Simulation summary

Q: What does PBEsol+DMFT give for TiNb₂C₂ in Immm?
A: The calculated band gap is 0.00 eV.

Task: estimate the r2SCAN+SOC result for Sc₂ZrPdPt₂ in C2/c (+2% isotropic strain within the (001) plane).
Answer: density of states within about 0.4 eV of the Fermi level 0.466 states/eV per atom

Task: estimate the r2SCAN+D3(BJ) result for ZrSn₂S₄Se₂ in P3m1 (at 1 gigapascals).
Answer: lattice constant a 3.696 Å, lattice constant c 17.59 Å, density 4.906 g/cm³, mean distance to the nearest neighbour 2.593 Å, shortest distance from Zr to its first shell of neighbours 2.550 Å and longest distance from Zr to its first shell of neighbours 2.683 Å

Task: estimate the DFT-LDA result for Ag₂CdSnTe₄ in I4̄2m.
Answer: elastic constant C44 18.05 GPa, Poisson's ratio (Hill average) 0.400, longitudinal speed of sound in a polycrystal 3.340 km/s, transverse speed of sound in a polycrystal 1.362 km/s and elastic Debye temperature 145.0 K